formula	case	method	remark	BE(Ta 4f7/2) relative to the Fermi edge with single-line experimental calibration [eV]	ΔBE(Ta 4f7/2) vs. the substrate peak [eV]	Ta 4f7/2 core-level shift excluding final-state screening, relative to the same line of the substrate [eV]	ΔBE_final(Ta 4f7/2) vs. substrate peak [eV]
bare Ta(110)	surface Ta atom (bonded to 10 Ta, and to 2 C and O of the adsorbate; level with the adsorbate-free surface's top heavy atom) beside the adsorbed product of the step Mo(CO)6 → Mo(CO)5* + CO*, coverage 0.81 per nm²	r2SCAN ΔSCF on r2SCAN+rVV10 geometries	its lab check passed, but had no case like this; the product may have lower forms	22.15	0.58	0.46	0.12